Simulation summary

1. wurtzite GaN (space group P63mc), Ni on Ga's site, charge -1, spin 1, about C1 symmetry, nucleus: Ga with 4 N at 1.91 to 1.96 Å, 3.13 Å from the atom with the most spin: PBEsol on HSE06 geometries ⁶⁹Ga quadrupole coupling constant -9.64 MHz, ∫(ρ↑ − ρ↓) dV over the atom's Voronoi cell 0.004 electrons
2. InGaZnO4 (space group P2/m), Sn on Ga's site next to interstitial F, Ga and Zn ordered in rows, charge +1, spin 1/2, about Cs symmetry, nucleus: Ga with 4 O at 1.81 to 1.86 Å, 1.81 Å from the atom with the most spin: DD-PBE0 on HSE06 geometries ⁶⁹Ga quadrupole coupling constant 17.4 MHz, ∫(ρ↑ − ρ↓) dV over the atom's Voronoi cell -0.010 electrons